Computed values

- orthorhombic FeS2: WC calculated bandgap energy 0.92 eV
- ScV5Si5 (C2/m): PBE highest spin moment of any atom 0.000 μ_B
- Al4PAs2Sb (Pm): PET-OMAD-S (machine-learned potential) modulus of rigidity (Hill average) 33.96 GPa, E_Hill 86.87 GPa
- Mg1 Rh1 (Pm-3m), lattice parameters set to MgAg values: r2SCAN Fermi-surface average of vF 5.861 10⁵ m/s
- Ti5C2N3 (C2/m): PET-OMat-S (machine-learned potential) B0 248 GPa
- Cl1 Cu1 P1 Sb1 (P3m1): MACE-MPA-0+D3(BJ) (machine-learned potential) (remark: without LO-TO splitting) ω_max(Γ) 241 1/cm
- Cd1 Mg1 O7 V2 (C2): PBEsol calculated direct band gap 2.762 eV
- Cd2 Se1 Te1 (R-3m), uniaxial strain ∥ [0001]: -1.2%: WC mean density of states in a window of roughly ±0.2 eV centred on EF 0.341 states/eV per atom, Fermi-surface average of vF 4.499 10⁵ m/s